First-principles data

Crystal  Symmetry  Functional  Result
RbCuCl4  No. 15  r2SCAN+rVV10  mean Bader basin volume (Rb) 26.4 Å³; mean Bader basin volume (Cu) 11.0 Å³; mean Bader basin volume (Cl) 29.0 Å³
Pt6Cu5B  No. 71  r2SCAN meta-GGA  volume 13 Å³ per atom
AgAu3Zn4  No. 166  r2SCAN meta-GGA  shear modulus 23.3 GPa; Young's modulus 65.8 GPa; Poisson ratio 0.41; density 12.8 g/cm³; hydrostatic bulk modulus 126 GPa; universal anisotropy index 9.2
Ca5PtAg4  No. 123  r2SCAN meta-GGA  nearest neighbours (Ca–Pt) 3.04 Å; nearest neighbours (Ca–Ag) 3.17 Å